formula  symmetry  case  method  result
Si3CSn2  Cm  neutral vacant Si site (site 3 of 3), 36-atom cell  DFT-r2SCAN  density of states within about 0.4 eV of the Fermi level 0.190 states/eV per atom
WPt9In2  P4/mmm  neutral Pt-on-In antisite, 24-atom cell  TASK  density of states within about 0.4 eV of the Fermi level 0.595 states/eV per atom
Y2MnNi3Ga4  P-4m2  neutral vacant Ni site (5-fold site), 30-atom cell  DFT-r2SCAN  density of states within about 0.4 eV of the Fermi level 0.617 states/eV per atom; spin polarisation near the Fermi level -1.72 %; net spin moment of the cell 10.45 μB; largest spin moment on one atom 3.761 μB
Ru4Zn23In  Cmmm  -  DFT-HSE06  density of states within about 0.4 eV of the Fermi level 0.297 states/eV per atom